DFT results

compound	symmetry	case	functional	N(E) within ~0.2 eV of E_F [states/eV per atom]	Fermi velocity averaged over the Fermi surface [10⁵ m/s]
cubic ZnAu2Nb	Fm-3m	keeping the NbRh2Zn lattice	DFT (r2SCAN)	0.493	5.017